Computed values

Crystal & Symmetry & Functional & Result \\
\hline
Nb2ReAl & Fm-3m & PBEsol & mean atomic volume 16 A^3/atom \\
NaBI4 & Cmcm & r²SCAN+rVV10 & mean atomic volume 37 A^3/atom \\
lead zirconate & Amm2 & r2SCAN & effective hole mass m_h* along the direction of largest mass 1.02 m₀; energy separation between the highest and second-highest valence bands at the VBM k-point 0.85 eV; minimum interband spacing to the next-higher band over near-edge electron states 1.06 eV; smallest energy separation to the next band among states near the valence band maximum 0.75 eV \\
KRhAs & P4/nmm & r2SCAN & phonon-limited resistivity at 300 K along the most conductive direction (r2SCAN) 27.72 micro-ohm cm \\